Crystal  Symmetry  Theory  Result
CrMoN$_2$  Pmm2, No. 25  PBEsol  D$_{calc}$ 8.189 g cm⁻³; ⟨d$_{NN}$⟩ 2.075 Å; lattice constant a 2.708 Å; b-axis lattice constant 2.767 Å; c-axis length 4.762 Å; average distance from the Cr site to its 6 nearest neighbors 2.064 Å
Hf3ZrN2  Immm  PBE  D$_{calc}$ 11.52 g cm⁻³; ⟨d$_{NN}$⟩ 2.243 Å; lattice constant a 6.547 Å; b-axis lattice constant 7.568 Å; c-axis length 7.621 Å